Simulation summary

At the r2SCAN with HSE06 band edges level, a substitutional vanadium impurity at the Li site in dilithium cyanamide (space group I4/mmm) (growth conditions giving the lowest defect formation energy) shows a defect formation energy E^f for a mid-gap Fermi level of 3.66 eV.

According to r2SCAN, a CaPd3O4(110) slab (space group Pm-3n) (terminated by CaO2 over Pd and, on the other side, terminated by Pd over PdO2) has a mean specific surface energy of 1.84 J/m² and a tensile surface stress averaged over both faces and all in-plane directions of 2.4 N/m.

According to r2SCAN with HSE06 band edges, a Be(B) center in K2Zr(BO3)2 (space group R-3m) (growth conditions giving the lowest defect formation energy) (remark: further charges may be stable) has an energy of formation for net charge +1 with the electron chemical potential at the VBM of 2.31 eV, an energy of formation for net charge 0 with the electron chemical potential at the VBM of 1.35 eV and an energy of formation for net charge -1 with the electron chemical potential at the VBM of 2.41 eV.

According to r2SCAN with HSE06 band edges, a V(Ge) center in GeSi3 (space group P-4m2) has an E(0/−1) - E_VBM of 0.71 eV and an E_CBM - E(0/−1) of 0.22 eV.

At the HSE06 level, the (110) face of lithium tetrafluoroantimonate(III) (space group P2_13) (terminated by F over Li, from the bulk band edges) shows an IP of 8.73 eV.

At the r2SCAN level, a Sr3MoO6(01-12) slab (space group R-3) (terminated by Sr over 2 O and Sr, from the bulk band edges) shows an IP of 4.40 eV.

At the HSE06 level, a calcium scandium oxide(100) slab (space group Pnma) (terminated by Ca over O, from the bulk band edges) shows an IP of 5.44 eV.

According to r2SCAN, a Sr5BiNi2O10(103) slab (space group I4/mmm) (terminated by Ni over O) has a work function φ of 4.01 eV.